Q: What does r²SCAN give for Hf3S [Cmcm, No. 63]?
A: The first-stage gravimetric Mg uptake capacity is 4.3 %.

Q: What does r²SCAN+rVV10 give for a La2O2Se (01-11) [P-3m1]/BaSnO3 (100) [Pm-3m] stack?
A: The W_sep is 1.69 J/m2, the shortest interatomic distance across the interface is 2.10 Å and the interface dipole potential is -0.460 eV.

Task: estimate the r²SCAN+rVV10 result for a W2C (010) [Pbcn]/ZrS3 (001) [P21/m] stack (remark: this method failed a lab check: work of separation).
Answer: W_sep 2.56 J/m2

Task: estimate the r²SCAN+rVV10 result for the Ni (111)–SrHfO3 (001) interface.
Answer: interfacial distance 1.74 Å

Q: What does r²SCAN+rVV10 give for Pnma Cr3C(010) on P42/n Ag4SiO4(110) (remark: this method failed a lab check: work of separation)?
A: The W_sep is 3.50 J/m2.

Q: What does r²SCAN+rVV10 with HSE06 band edges give for Fm-3m HfC(100) on C2/m Lu2Si2O7(010), fit 2 (remark: this method failed a lab check: a barrier's change between two metals on one substrate)?
A: The Schottky barrier Φn is 2.78 eV and the Schottky barrier Φp is 3.94 eV.

Q: What does r²SCAN+rVV10 give for a SrCaSi (100) [Pnma]/ZrSiO4 (110) [I41/amd] stack?
A: The W_sep is 0.755 J/m2, the shortest interatomic distance across the interface is 2.34 Å and the interface dipole potential is -1.71 eV.

Q: What does r²SCAN give for MnCo3Ge2 [P-3m1, No. 164]?
A: The shear elastic modulus is 87 GPa and the elastic modulus is 227 GPa.

Task: estimate the r²SCAN+rVV10 result for a ScRh3 (111) [Pm-3m]/LuIr2 (111) [Fd-3m] stack.
Answer: W_sep 4.55 J/m2, shortest interatomic distance across the interface 2.59 Å and contact potential difference V_CPD -1.16 eV

Task: estimate the r²SCAN+rVV10 with HSE06 band edges result for the Al (100) [Fm-3m]/BeTe (100) [F-43m] interface, lattice match 2 (remark: this method failed a lab check: a barrier's change between two metals on one substrate).
Answer: Schottky barrier Φn 1.59 eV and Schottky barrier Φp 0.789 eV

Task: estimate the r²SCAN+rVV10 result for an Ag (110) [Fm-3m]/InGaP2 (112) [P-4m2] [zincblende (110)] stack, lattice match 2 (remark: this method failed a lab check: work of separation).
Answer: W_sep 1.34 J/m2

Task: estimate the r²SCAN result for Sc6Fe2Pb [Immm, No. 71].
Answer: ρ 5.11 g/cc, ΔE vs. competing phases 47 meV per atom, cohesive energy per atom 4.22 eV per atom and Fermi-level density of states 0.69 per eV per atom

Q: What does r²SCAN with HSE06 band edges give for Mo/CdTe (110) (remark: this method failed a lab check: a barrier's change between two contacts on one III–V crystal; this method failed a lab check: a barrier's change between two nitrides or other such compounds on Si or Ge)?
A: The Schottky barrier Φn is -0.0105 eV and the Schottky barrier Φp is 1.25 eV.
In the lab, Mo on CdTe shows a Schottky barrier for holes of 0.51 eV (film, back contact of CdTe solar cell, highest value found, J-V-T).

Task: estimate the r²SCAN+rVV10 result for a TiGa3 (001) [I4/mmm]/K2S (111) [Fm-3m] stack (remark: this method failed a lab check: work of separation).
Answer: W_sep 0.446 J/m2

Q: What does r²SCAN+rVV10 with HSE06 band edges give for the MgBr2/MoxW1−xSe2 (x = 0.25) vdW heterojunction?
A: The conduction band lineup (top layer measured from the bottom layer) is 1.44 eV.

Task: estimate the r²SCAN+rVV10 result for the Ta (110)–KCl (001) interface.
Answer: interfacial distance 2.94 Å